First-principles data

Q: What does r2SCAN+rVV10 give for a two-layer GeP slab?
A: The interfacial work of separation is 0.284 J/m^2, the ks is 32.5 GPa/nm and the van der Waals gap (nucleus to nucleus) is 1.83 angstrom.

Q: What does r2SCAN+rVV10 give for I-4 ZnIn2Se4(100) on F-43m ZnSe(110)?
A: The separation work is 0.280 J/m^2, the shortest interatomic distance across the interface is 2.41 angstrom and the interface dipole potential is 0.598 eV.

Q: What does r2SCAN+rVV10 give for F-43m CdTe(110) on Cmcm InI(010), fit 2?
A: The separation work is 0.228 J/m^2, the shortest interatomic distance across the interface is 3.16 angstrom and the interface dipole potential is 0.233 eV.

Task: estimate the r2SCAN+rVV10 result for a film of rhombohedral PdCoO2(01-12) on cubic ThN(111).
Answer: separation work 4.68 J/m^2, shortest interatomic distance across the interface 2.27 angstrom and contact potential 1.27 eV

Task: estimate the r2SCAN+rVV10 result for a film of trigonal MgCl2(0001) on orthorhombic ZnSiN2(100).
Answer: separation work 0.288 J/m^2, shortest interatomic distance across the interface 3.21 angstrom and interface dipole potential -0.197 eV

Q: What does r2SCAN+rVV10 give for a film of trigonal MgI2(0001) on tetragonal Ga2Te5(100)?
A: The separation work is 0.162 J/m^2, the shortest interatomic distance across the interface is 3.93 angstrom and the interface dipole potential is -0.117 eV.

Task: estimate the r2SCAN+rVV10 result for a film of rhombohedral RbHoS2(10-14) on rhombohedral InGaZnO4(11-20).
Answer: separation work 1.52 J/m^2, shortest interatomic distance across the interface 2.21 angstrom and interface dipole potential -1.47 eV

Q: What does r2SCAN+rVV10 give for P63/mmc BN(0001) on P63mc InN(10-10)?
A: The separation work is 0.508 J/m^2, the shortest interatomic distance across the interface is 1.68 angstrom and the interface dipole potential is 0.272 eV.